| Compound | Case | Method | Remark | Result |
|---|---|---|---|---|
| bare tetragonal SrTiO3(001), SrO-ended | ordered monolayer of the amine C6H7N (R-NH2 → RNH2*, R = phenyl), 4.95 molecules per nm², 3 per cell | rev-vdW-DF2 | this kind of calculation missed its lab check; such tilts were far too large; protons moved, so the layer isn't quite the equation's product | average cant angle of the tails, measured from the surface normal 31.3 degrees |
| heavily doped SiGe (F-43m) with 3.12% substitution of Si by Be ([Be] = 7.3×10²⁰ cm⁻³) | ordered alloy, periodic array of neutral dopants, at the undoped r2SCAN lattice, no spin-orbit coupling | r²SCAN | the same calculation in HSE06 missed its lab check | optical effective mass m*_opt (undoped host, rigid bands, same hole concentration) 0.347 m0; unscreened Drude plasma frequency of the pure host with equivalent rigid-band hole doping 2.41 eV |
| wurtzite zinc monoxide | Ag-vacancy pair (Ag_{Zn}–V_{Zn}), charge -2, spin 1/2, about Cs symmetry, nucleus: O with 4 Zn at 1.95 to 1.98 Å, 4.75 Å from the atom with the most spin, mean of 2 alike | r²SCAN on HSE06 geometries | rough, as it's sensitive to the k-mesh; in a test radical the isotropic part was over 25% off the all-electron value | ¹⁷O Fermi contact term -2.48 MHz; anisotropic part b of the ¹⁷O hyperfine interaction (A∥ = a_iso + 2b) -1.79 MHz |
| gaseous AlCl2Br | name: bromodichloroaluminium | G0W0@ωB97X-D3(BJ)//ωB97X-D3(BJ) | not checked against measurements | BE of occupied level 2 (levels counted from the highest, degeneracies grouped) 11.7 eV; BE of occupied level 3 (levels counted from the highest, degeneracies grouped) 12.5 eV; BE of occupied level 4 (levels counted from the highest, degeneracies grouped) 13.1 eV; BE of occupied level 5 (levels counted from the highest, degeneracies grouped) 13.6 eV; BE of occupied level 6 (levels counted from the highest, degeneracies grouped) 14.1 eV; BE of occupied level 7 (levels counted from the highest, degeneracies grouped) 15.8 eV |